DFT results

crystal	space group	theory	reciprocal of the direction-averaged inverse hole effective mass [m₀]
monoclinic TiSnS₃Se	No. 6	r2SCAN+D3(BJ)	0.459